Simulation summary

the O-site N dopant in amorphous InGaZnO (In/Ga/Zn = 10/1/1) (for EF at the conduction band minimum and ½N2 and ½O2 reservoirs, at the oxygen site formerly bound to gallium at 1.84 and 1.86 Å and zinc at 1.94 Å) was studied in HISS (remark: a learned potential made the glass; not checked against measurements, and a related check on crystals missed; one site in one model; includes a lasting rearrangement of the glass), where its formation energy in charge state +1 equals 4.76 eV and its formation energy in charge state -1 equals 3.97 eV.

Within CCSD(T)//ωB97X-D3(BJ), the gas-phase dissociative ionization e⁻ + OiPr → iPr + O⁺ + 2 e⁻ (parent molecule: isopropoxyl radical) (remark: not checked against measurements) is found to have a thermodynamic threshold energy at 0 K of 17.37 eV.

Within harmonic transition-state theory on optB88-vdW//rev-vdW-DF2, CH3CH2OH* → CH3CH2O* + H* on Ni(111) (remark: the same calculation in rev-vdW-DF2 missed its lab check on barriers) is found to have a log10(kf/s⁻¹) at 200 °C of 5.4, a log10(kf/s⁻¹) at 300 °C of 6.7, a log10(kf/s⁻¹) at 400 °C of 7.6, a common logarithm of the rate constant of the back reaction in s⁻¹ per site, at 300 °C and unit coverages of 1.5 and a log10 of the reactive sticking coefficient at 300 °C of -3.6.

Y_Ta substitutional defect in amorphous TaN (averaged over sites) was studied in RPBE on r2SCAN geometries (remark: not checked against measurements; a learned potential made the glass; some hops don't start from their lowest state; sites were chosen for an easy hop of the host's atom), where its binding energy with an adjacent tantalum vacancy, positive when binding is favorable equals 0.82 eV.

Within r2SCAN + T-matrix and Boltzmann transport, an Er dopant on an Al site (Er_Al) in alpha-Al2O3 [R-3c] (charge state 0, 1×10²⁰ defects per cm³) (remark: this method missed its lab check) is found to have an average inverse relaxation time for phonon-defect scattering at 2 THz (mass term only) of 3.1 ns⁻¹, an average inverse relaxation time for phonon-defect scattering at 3 THz (mass term only) of 41 ns⁻¹, an average inverse relaxation time for phonon-defect scattering at 4 THz (mass term only) of 490 ns⁻¹, an average inverse relaxation time for phonon-defect scattering at 6 THz (mass term only) of 96 ns⁻¹, an average inverse relaxation time for phonon-defect scattering at 8 THz (mass term only) of 72 ns⁻¹ and an average inverse relaxation time for phonon-defect scattering at 12 THz (mass term only) of 43 ns⁻¹.

Within DLPNO-CCSD(T)/CBS//B3LYP-D4 plus ωB97M-V/SMD solvation, the wet-etch step in which aqueous HF and H3O⁺ together break the Ge-O bond of the SiGe oxide model Ge(OH)3-OSiH3 (with 3 extra water molecules treated explicitly, 1 mol L⁻¹ preassembled etchant, via an associative pathway) (remark: this method missed its lab check) is found to have a ΔG‡ at 25 °C (maximum rise in G from the reactants or any prior minimum) of 47.4 kJ/mol and a log10 of the per-bond transition state theory rate in s⁻¹ at 25 °C with 1 M preformed etchant complex of 4.5.

The reaction Cl* + H* → HCl(g) (recombinative desorption) at two neighbouring top atoms (Si-Cl and Si-H) on otherwise H-covered Si(111) (1.15 nm² cell) was studied in r2SCAN+rVV10 (remark: this method missed its lab check on barriers; the saddle may be that of another motion), where its forward activation energy equals 3.16 eV, its activation energy of the reverse reaction starting from the adsorbed products equals 0.03 eV and its overall energy barrier including desorption (largest rise from any state to a later one) equals 3.20 eV.

A surface Ti atom (bonded to 5 O, and to Cl of the adsorbate; 1.4 Å below the adsorbate-free surface's top heavy atom; one of 3 alike) beside the adsorbed product of the step HfCl4 → HfCl3* + Cl* on clean rutile TiO2(110) (adsorption density 0.87 nm⁻²) was studied in HSE06 ΔSCF on r2SCAN+rVV10 geometries (remark: its lab check passed, but had no case like this; the product may have lower forms; less sure, as electrons probably drifted into a level that the hole pulls down; less sure for a transition metal in a compound), where its Ti 2p3/2 relative binding energy (substrate line set to zero) equals 0.17 eV.

Within r2SCAN, V_Si on the Si/Zr-terminated (001) surface of CrB-type ZrSi (ideal bulk-truncated surface) (remark: not checked against measurements; may depend on the cell's size; uses lower magnetic states in which it wasn't relaxed; this ideal face wouldn't be stable in equilibrium) is found to have a jump attempt frequency across [100] in Vineyard's harmonic transition state theory of 120 THz and a magnitude of the imaginary frequency at the saddle point, across [100] of 3.4 THz.

an isolated Mg⁰–Xe⁰ atom pair (zero of energy at infinitely separated atoms, lowest electronic state obtained) was studied in scalar-relativistic ωB97M-V (remark: not checked against measurements), where its potential energy of interaction with the atoms 1.1 Å apart equals 84.93 eV, its potential energy of interaction with the atoms 1.2 Å apart equals 60.98 eV, its potential energy of interaction with the atoms 1.3 Å apart equals 44.58 eV, its potential energy of interaction with the atoms 1.4 Å apart equals 32.80 eV, its potential energy of interaction with the atoms 1.5 Å apart equals 24.12 eV and its potential energy of interaction with the atoms 1.6 Å apart equals 17.72 eV.

Within r2SCAN+rVV10, Ru(EtCp)2 adsorbed on bare monoclinic ZrO2(-111) (coverage 0.75 per nm², intact) is found to have a surface distortion energy of 0.15 eV, a distortion energy of the adsorbate, E_dist,ads of 0.10 eV, an interaction energy between the distorted adsorbate and distorted surface of -1.47 eV and a dispersion component of the adsorption energy from the nonlocal correlation functional of -0.72 eV.

CH3CCH* → CH3CC* + H* on the Si-terminated Mo3Si(110) surface was studied in harmonic transition-state theory on rev-vdW-DF2 (remark: this method missed its lab check on barriers), where its log10(kf/s⁻¹) at 200 °C equals 3.5, its log10(kf/s⁻¹) at 300 °C equals 5.2, its log10(kf/s⁻¹) at 400 °C equals 6.4, its common logarithm of the rate constant of the back reaction in s⁻¹ per site, at 300 °C and unit coverages equals 9.7 and its log10 of the reactive sticking coefficient at 300 °C equals 0.0.

An O atom (neighbours In at 2.08 Å (which has 5 O), In at 2.14 Å (5 O), In at 2.23 Å (5 O), In at 2.26 Å (6 O)) in In2O3 in the amorphous state (sample 3, generated by quenching, no defect introduced, smeared by 1 eV, energy axis anchored to the peak position measured for ZnO) was studied in r2SCAN with a full core hole (remark: such values missed their lab check; a learned potential made the glass), where its E_onset (O K-edge, σ = 0.25 Mb) equals 531.68 eV, its O K-edge XAS centroid (528–548 eV) equals 538.27 eV, its energy position of peak 1 of 3 in the O K-edge X-ray absorption near-edge structure equals 533.2 eV, its O K-edge photoabsorption peak location (no. 2 of 3) equals 538.7 eV and its O K-edge absorption peak energy (3rd of 3 peaks) equals 546.6 eV.

Within RPBE//rev-vdW-DF2, the CH3CH* → CH3C* + H* step on the Si-terminated IrSi(011) slab (axes b < a < c) (remark: not checked against measurements) is found to have an energy change of the surface reaction, each species adsorbed on its own of 0.50 eV.

Within LDA, the polar Pca2₁ phase of ZrO2 with 6.25 cat.% In and compensating vacancies on 1.56% of O sites (Zr30In2O63 SQS (one configuration), (001) film, in-plane strain -2% biaxial, single domain, long axis labelled 1, polarization axis labelled 3 with its sense taken from the fluorite parent) (remark: not checked against measurements; functionals disagree widely) is found to have a piezoelectric tensor component e33 of -0.93 C m⁻².

the gas-phase reaction Mg(NH2)2 → Mg(NH2) + NH2 was studied in r2SCAN-D4//PBE0-D3(BJ) (remark: not checked against measurements), where its bond dissociation enthalpy (BDE) at 298 K equals 328.0 kJ/mol.